DFT results

According to HSE06 (on a learned potential's structures, which DFT didn't relax again where its forces were small, with any size correction from that potential's own relaxations, and in HSE06's lattice), Na2ZnSe2 (space group Ibam) (ion: Zn, by: vacancy, directions: 1) has a migration barrier for Zn by vacancies along the easiest path, by HSE06 of 0.93 eV.